DFT results

## Mn4NiBi4 (P63/mmc)
DFT-r2SCAN results
maximum atomic magnetic moment μ_max: 4.16 μ_B
net magnetization: 0.94 T
abs(P(E_F)): 13 %
energy of the lowest non-ferromagnetic order relative to the ferromagnetic state: 75 meV per magnetic atom